Calculated properties

Crystal  System  Theory  Remark  O K-edge XANES onset energy at σ = 0.25 Mb [eV]  Absorption-weighted mean photon energy ⟨E⟩ at the O K edge from 528 to 548 eV [eV]  O K-edge XAS peak position (1st of 3 peaks) [eV]  hν at the 2nd of 3 O K-edge absorption maxima [eV]  O K-edge XANES peak position (peak 3 of 3) [eV]
amorphous InGaZnO₄ generated with a cooling rate of 270 K/ps  O atom (neighbours Zn at 1.89 Å (which has 4 O), Zn at 1.95 Å (5 O), In at 2.02 Å (5 O); 3.09 Å from the defect) at an O vacancy (charge +2; the missing O was bonded to 1 In, 1 Ga and 2 Zn; nearest metals In at 2.4 Å, Zn at 2.4 Å, Ga at 2.6 Å, Zn at 3.0 Å and Zn at 3.2 Å), 1 eV broadening, energy scale calibrated to ZnO's measured peak  r2SCAN with a full core hole  such values missed their lab check; a learned potential made the glass  531.05  538.46  533.8  536.6  541.6